Computed values

Formula; Symmetry; System; Method; Frequency at which the normalised accumulated lattice thermal conductivity for 100 nm crystallites reaches 50% [cm-1]; Frequency at which the normalised accumulated lattice thermal conductivity for 100 nm crystallites reaches 90% [cm-1]
LiLa2FeO6; R-3; at 300 K; r2SCAN+U; 89; 543
monoclinic Ti(PO4)F; No. 15; at T = 300 K; DFT (r2SCAN); 97; 328
Rb2LiCoH6; P-3m1; at 300 K; DFT (r2SCAN); 72; 199
rhombohedral NiAl2GeO6; No. 146; at T = 300 K; r2SCAN+U; 133; 297
monoclinic LiHoO2; No. 14; at T = 300 K; DFT (r2SCAN); 72; 284
monoclinic ordered Ge0.4375Si0.5625; No. 6; at T = 600 K; DFT (r2SCAN); 80; 182
tetragonal AgGa5Se4S4; No. 111; at T = 300 K; DFT (r2SCAN); 54; 113
monoclinic GaAl2Te3; No. 12; at T = 300 K; r2SCAN+rVV10; 47; 90